a Si dangling bond (backed by three Si) near the interface of HfO2 on Si(001), 0.7 Å into the Si from interface 2, the lower (001) face of Si against HfO2, total charge 0, reaction: Si-F + H2O → Si-OH + HF by HSE06 (remark: one path at one site in one model; an end point may not be fully relaxed; the path dips below its end; not checked against measurements) -> E_final − [E(isolated neutral passivated site) + E(H2O, gas)] -0.23 eV
a Ge dangling bond (backed by two Ge and one O) near the interface of HfO2 on Ge(001), 0.4 Å into the Ge from interface 2, the lower (001) face of Ge against HfO2, total charge 0, reaction: Ge-H + H2O → Ge-OH + H2 by r2SCAN (remark: one path at one site in one model; an end point may not be fully relaxed; may include a change elsewhere in the stack; not checked against measurements) -> E_final − [E(isolated neutral passivated site) + E(H2O, gas)] -0.26 eV
Si dangling bond bonded to two O atoms and one Si atom near the interface between SiO2 and Si(001) in model 2, 0.9 Å into the amorphous SiO2 from interface 1, total charge 0, reaction: Si-F + H2O → Si-OH + HF by RPBE (remark: one path at one site in one model; the products have a lower arrangement; not checked against measurements) -> E_final − [E(isolated neutral passivated site) + E(H2O, gas)] 0.72 eV